DFT results

compound  functional  q at EF = E_VBM + Eg/2 [e]
Zn_Ge substitutional impurity in free-standing monolayer GeS with a puckered honeycomb lattice  rev-vdW-DF2  0.00